Calculated properties

| compound | space group | case | method | remark | result |
|---|---|---|---|---|---|
| bare amorphous Al2O3 | - | Cl atom (bonded to Al) of intact adsorbed AlCl3, coverage 0.90 per nm² | PBEsol ΔSCF on r2SCAN+rVV10 geometries | not checked against measurements; one small patch, and a learned potential made the glass; partly dissociated, with a bond stretched by over 18%; a bond of the surface opens | chemical shift ΔE$_b$ of the chlorine 2p3/2 binding energy relative to chlorine bonded to aluminum in AlCl$_3$ vapour -1.53 eV |
| a-In-Ga-O (cation ratio In:Ga = 2:1) | - | Ga atom (bonded to 4 O; 3.71 Å from the defect) at interstitial H (charge -1; as H on metal; nearest metals In at 1.8 Å, In at 2.0 Å, Ga at 2.7 Å, In at 3.5 Å and In at 3.6 Å) | LAK on r2SCAN geometries | such values missed their lab check; a learned potential made the glass; usually not the lowest form at this charge; includes a lasting rearrangement of the glass | gallium-71 quadrupolar coupling C_Q 16.6 MHz |
| rock salt magnesium monoxide | - | B-on-Mg substitution paired with a Sc-on-Mg substitution, in its lowest form at each charge | DD-r2SCAN | not checked against measurements | P$_{min}$ (q = 0), lowest principal value of the elastic dipole tensor P$_{ij}$ (P > 0 for expansion) 0.9 eV; intermediate eigenvalue of the elastic dipole tensor in charge state 0 (positive for lattice expansion) 12.9 eV; P$_1$ in the 0 charge state (elastic dipole principal values ordered P$_1$ ≥ P$_2$ ≥ P$_3$, positive for dilatation of the crystal) 22.1 eV |
| amorphous In-Ga oxide (In:Ga = 1:1) | - | In atom (bonded to 5 O at 2.07 to 2.28 Å), defect-free, quenched sample 7 | r²SCAN | such values missed their lab check, which had only other elements; a learned potential made the glass | indium-115 quadrupolar coupling C_Q 159 MHz; quadrupole asymmetry parameter η 0.81 |
| additional O atom in a-Ti$_{42}$Si$_8$N$_{50}$ | - | mean over cells | r2SCAN on a learned potential's geometries | a learned potential made the glass; too high, as those sites weren't relaxed in DFT | median relative energy of the remaining sites above the ground-state site 4.07 eV |
| intergranular diffusion of Al along the Σ5 (310)[001] symmetrical tilt boundary in fcc Ir | - | - | r²SCAN | this method missed its lab check | energy penalty for substitutional occupancy by Al relative to its most stable state there 0.00 eV; energy of the Al–vacancy pair on the Ir lattice sites above the Al ground-state configuration there 1.30 eV; excess energy of interstitial or interstitialcy Al over the most favorable Al state there 0.72 eV |
| aqueous cleavage of the Si-Si bond of SiF$_2$-Si on an edge of a ten-atom silicon cage capped with H, as on a (100) face (a cluster model of silicon), by F⁻ with NH$_4$⁺ | - | 3 further explicit waters, etchant at 1 mol/L, its parts already together, associative path | LC-ωPBE-D3(BJ)/SMD//B3LYP-D4 | this method missed its lab check; in ωB97M-V/SMD it lies below a neighboring minimum, so is no barrier from that side | relative Gibbs energy of the third transition state (Si-O bond formation, 25 °C, separated reactants = 0) 63.5 kJ mol⁻¹ |
| ζ-diniobium pentoxide | - | K-on-Nb substitution | DD-RSH-CAM | - | nearest-neighbour K–O distance, charge state +4 2.41 Å; potassium displacement from the lattice site in the +4 charge state 0.65 Å; nearest-neighbour K–O distance, charge state -1 2.40 Å; potassium displacement from the lattice site in the -1 charge state 0.58 Å; nearest-neighbour K–O distance, charge state -2 2.41 Å; potassium displacement from the lattice site in the -2 charge state 0.53 Å |
| gas-phase reaction of RhCl3 with (CH3)2NNH2 to form Rh(CH3N(CH3)NH)Cl2 by proton transfer and HCl elimination | - | - | transition-state theory with Eckart tunneling on ωB97M-V//ωB97X-D3(BJ) | this method missed its lab check on rates; in ωB97M-V at 300 °C it's limited by collisions, so only an upper bound; a ground state's spin is unsure; overstated, as the saddle lies below the reactants | common logarithm of the high-pressure limiting rate coefficient in cm³ molecule⁻¹ s⁻¹ at 100 °C -9.5; common logarithm of the high-pressure limiting rate coefficient in cm³ molecule⁻¹ s⁻¹ at 200 °C -9.4; common logarithm of the high-pressure limiting rate coefficient in cm³ molecule⁻¹ s⁻¹ at 300 °C -9.4; common logarithm of the high-pressure limiting rate coefficient in cm³ molecule⁻¹ s⁻¹ at 400 °C -9.4 |
| monoclinic HfO2 | P21/c | Si on Hf's site next to interstitial H, net spin 0 μB at charge +1 and 1 μB at charge 0 | HSE | one charge is never the lowest (negative U); one vibration describes it poorly; from an extrapolated curve; such barriers missed their lab check, and real ones can be far lower | classical thermal barrier for electron capture from the 1D configuration-coordinate model, starting charge state +1 0.27 eV; Marcus barrier for electron capture in charge state +1 0.21 eV |
| bare ruthenium (0001) substrate | - | band of the rock of CH3 bonded to three Ru (the higher in wavenumber of 2 such; one mode per cell) at the reacting site after the step AlMe2(OiPr) → AlMe(OiPr)* + Me*, 1.0 nm² cell | r2SCAN+rVV10 | such values missed their lab check in r2SCAN+rVV10; the product may have lower forms | vibrational frequency in the harmonic approximation 508 cm-1; ν̃_harm with H replaced by ²H 379 cm-1 |
| SiOCN glass (H atomic fraction 11%, model stoichiometry Si$_{40}$O$_{40}$N$_{18}$C$_{10}$H$_{14}$) | - | reaction Si-N + HBr → Si-Br + H-N of one molecule with one Si-N bond, at one 1.78 Å bond picked as typical, with the attacked Si bonded to 1 O, 2 N and 1 C, and the leaving N to 3 Si at angles of 109° and 126° to the bond | r2SCAN+rVV10 | this method missed its lab check on reaction energies; the glass is a bond-switching model; the attacked bond doesn't fully break | Δ$_r$G at 25 °C and gas partial pressures of 1 bar each 1.31 eV; Δ$_r$G at 400 °C and gas partial pressures of 1 bar each 1.91 eV; Δ$_r$G at 900 °C and gas partial pressures of 1 bar each 2.68 eV |
| unsupported 6-cation-layer ZrO$_2$ (001) slab cleaved from the monoclinic P21/c phase | - | 2×1 cell, bare, doped with 2 N for O and 1 O vacancy per 54 Å² cell, dopants in the middle layers | PBEsol on r2SCAN+rVV10 geometries | not checked against measurements; the doped film is only metastable | solution energy with NH$_3$ consumed and H$_2$O released 2.869 eV per N; doping-induced change in vacuum-level offset (absolute value) 0.13 eV |
| zinc blende gallium monophosphide | F$\bar{4}$3m, #216 | Si-on-Ga substitution paired with a P vacancy, charge -1, spin 1/2, about C1 symmetry, nucleus: P with 4 Ga at 2.35 to 2.41 Å, 2.41 Å from the atom with the most spin | PBEsol on HSE06 geometries | a lower, rearranged state exists | net spin within the atom's Voronoi cell 0.068 electrons |
| tetragonal PbTiO3 | P4mm | Ag on Pb's site | r²SCAN | - | nearest-neighbour Ag–O distance, charge state +1 1.98 Å; silver displacement from the lattice site in the +1 charge state 1.26 Å; nearest-neighbour Ag–O distance, charge state 0 2.19 Å; silver displacement from the lattice site in the 0 charge state 0.62 Å |
| amorphous-phase Si$_4$O$_5$N$_2$ | - | reaction Si-O + H2 → Si-H + H-O of one molecule with one Si-O bond, at one 1.63 Å bond picked as typical, with the attacked Si bonded to 2 O and 2 N, and the leaving O to 2 Si at an angle of 152° to the bond | transition-state theory on r2SCAN+rVV10 | not checked against measurements; a learned potential made the glass; the highest of 2 saddles; no tunnelling or back reaction | lg A at 900 °C (prefactor A in s⁻¹, incl. ZPVE contribution) 8.5 |